DFT results

compound; space group; case; method; VBM depth below vacuum [eV]
rubidium tetrathiomolybdate (Rb₂MoS₄); Pnma; (101) surface plane, top layer 2 S, then Rb, from the bulk band edges; hybrid DFT (HSE06); 6.0